Calculated properties

Calculations on an O atom (bonded to 2 Ga and 1 Zn; 2.66 Å from the defect) at an O vacancy (charge 0; the missing O was bonded to 2 Ga and 1 Zn; nearest metals Ga at 1.4 Å, Ga at 1.7 Å, Zn at 2.1 Å, Ga at 3.5 Å and Ga at 3.8 Å) in gallium zinc oxide (amorphous, 2 Ga per 1 Zn) with r²SCAN (remark: such values missed their lab check; a learned potential made the glass) yield a ¹⁷O C_Q of 5.92 MHz and a quadrupolar asymmetry of 0.30.